Calculated properties

| compound | symmetry | system | functional | result |
|---|---|---|---|---|
| Cd$_2$HfSnO$_6$ | No. 146 | - | MACE-MPA-0 (machine-learned potential) | formation energy from the elements -2.12 eV atom⁻¹ |
| Ga5P2As3 | Cm | - | DFT (PBEsol) | minimum interatomic distance 2.357 angstrom |
| Cs$_2$Pb$_2$Cl$_3$Br$_3$ | No. 47 | - | DFT (PBEsol) | formation energy from the elements -1.47 eV atom⁻¹ |
| ordered W$_{0.5}$Mo$_{0.5}$C | No. 164 | (10$\bar{1}$0) slab, 10.1 Å slab | DFT (PBE) | E$_{surf}$ 2.32 J m⁻² |